Calculated properties

We ran GGA-PBEsol on TaNbMoP3 (Cm, #8) and found that its volume is 15.0 Å³ per atom.
When ZrPtO4 (I41md, #109) is calculated with SevenNet-l3i5+D3(BJ) (machine-learned potential), the stiffness matrix element C44 is 63.50 GPa, the polycrystalline Poisson's ratio ν (Hill average) is 0.382, the longitudinal sound speed in the polycrystalline material is 6.056 km s⁻¹, the vt (polycrystal) is 2.643 km s⁻¹ and the elastic Debye temperature θD is 385.4 K.
When Hf2ZrCu (P4/mmm, #123) is calculated with GGA-PBEsol, the B0 is 120 GPa.
When BaLaNi2As2 (P-3m1) is calculated with HSE, the near-Fermi-level density of states (DOS, window half-width ≈ 0.2 eV) is 0.250 states/eV per atom.
When Cs2KRbAu4Se4 (Imm2, #44) is calculated with mBEEF, the volume is 36.8 Å³ per atom.
We ran LAK on Nb2SnS6 (P-3m1, #164) and found that its near-Fermi-level density of states (DOS, window half-width ≈ 0.2 eV) is 0.476 states/eV per atom.
When PtAg5 (P-6m2, #187) is calculated with EAM (force field), the Hill shear modulus is 37.96 GPa, the Young's modulus (Voigt–Reuss–Hill average) is 103.2 GPa, the stiffness matrix element C11 is 193.2 GPa, the stiffness matrix element C12 is 110.5 GPa, the stiffness matrix element C13 is 74.11 GPa and the stiffness matrix element C33 is 195.1 GPa.
When A15 Mo3Sn (Pm-3n, #223) (-2% biaxial strain in the (001) plane) is calculated with CHGNet 0.3.0 (machine-learned potential), the E_strained − E_unstrained is 10.62 meV atom⁻¹ and the average in-plane stress (tensile positive) is -5.017 GPa.
We ran r2SCAN+D3(BJ) on ReSSe (P3m1, #156) and found that its minimum optical phonon frequency ω_min at the Γ point (imaginary modes negative) is 17.33 cm-1.
We ran r²SCAN on Ni2Ga2Al (P-3m1, #164) (+1% biaxial strain in the (0001) plane, other dimensions held) (remark: without LO-TO splitting) and found that its highest Γ-point phonon frequency is 345 cm-1.
We ran HISS+SOC on CaGa2SiP2N2 (Fmm2, #42) and found that its calculated E_gap is 0.83 eV.
When TiTaCd2 (P4/mmm, #123) is calculated with BLYP, the calculated E_gap is 0.00 eV.